When Ba6Zn6ZrS14 (I4/mcm) is calculated with HSEsol, the net magnetic moment μ is 0.00 μB/atom.
When V2O5 (P4/nmm) is calculated with r2SCAN+U+rVV10, the net magnetic moment μ is 0.00 μB/atom.